At the PET-OMat-S+D3(BJ) (machine-learned potential) level, a neutral Hf vacancy (V_Hf) in a sheet of HfS2 (supercell of 36 atoms, under sulfur-rich conditions) shows a formation energy of 2.27 eV.
According to PBE+D3(BJ), a neutral S vacancy (V_S) (site 1 of 5) in W2MoS5Te [#8] (27 atoms per supercell, pure elements as reference) has a formation energy of 3.21 eV.
According to MACE-MPA-0 (machine-learned potential), a neutral P vacancy in Nb3CP2 [R32] (24-atom cell, from the pure elements) has a formation energy of 2.73 eV.
At the DFT-PBE level, a neutral Mg vacancy (V_Mg) in LiMg [#38] (biaxially strained by -1.5% in the (10-10) plane, supercell of 32 atoms, lithium-rich) shows a formation energy of 0.72 eV.
According to DFT-PBE, a neutral Mg vacancy (V_Mg) in ordered Mg0.5Zn0.5Se [#156] (36 atoms per supercell, pure elements as reference) (remark: doubtful: it includes the strain energy of another functional's geometry) has a formation energy of 4.38 eV.
According to DFT-PBEsol, a neutral As-on-Zn antisite (As_Zn) in ZnSnAs2 [#160] (28 atoms per supercell, pure elements as reference) has a formation energy of 1.90 eV.
According to DFT-r2SCAN, a neutral Mo vacancy (V_Mo) (site 1 of 2) in delta-MoN [#186] (supercell of 32 atoms, under nitrogen-rich conditions) has a formation energy of -0.05 eV.
According to DFT-PBEsol, a neutral N vacancy in ScInN2 [R-3m] (under -2% of biaxial strain in the (0001) plane ({111} on the underlying cubic axes), 28-atom cell, from the pure elements) has a formation energy of 2.88 eV.
At the DFT-PBE level, a neutral O vacancy (site 2 of 4) in Y2TaNbO8 [C2] (24-atom cell, from the pure elements) shows a formation energy of 5.71 eV.
At the DFT-PBE level, a neutral Br vacancy (V_Br) (3-fold site) in SrBr2 [#62] (supercell of 24 atoms, under bromine-rich conditions) shows a formation energy of 4.07 eV.
According to DFT-r2SCAN, a neutral Sb vacancy (V_Sb) in SbNbO4 [#33] (48 atoms per supercell, pure elements as reference) has a formation energy of 5.57 eV.
According to PET-OMat-S (machine-learned potential), a neutral Mo vacancy in a sheet of MoTe2 (36-atom cell, Te-rich) has a formation energy of 2.21 eV.
According to DFT-PBEsol, a neutral W-on-Zr antisite (W_Zr) in Zr3W2Si3 [#193] (32 atoms per supercell, pure elements as reference) has a formation energy of 1.85 eV.
At the PBE+D3(BJ) level, a neutral Sb-on-Au antisite (Sb_Au) (next to 9 Au and 3 Sb) in Au5Sb [#155] (supercell of 24 atoms, under antimony-rich conditions) (remark: doubtful: it includes the strain energy of another functional's geometry) shows a formation energy of 0.65 eV.
At the DFT (LDA) level, a neutral W vacancy (V_W) in WN [#156] (supercell of 36 atoms, under nitrogen-rich conditions) (remark: doubtful: it includes the strain energy of another functional's geometry) shows a formation energy of 1.45 eV.
According to DFT (LDA), a neutral Al vacancy (site 2 of 7) in Al7AsSb6 [R3m] (42-atom cell, from the pure elements) (remark: doubtful: it includes the strain energy of another functional's geometry) has a formation energy of 3.49 eV.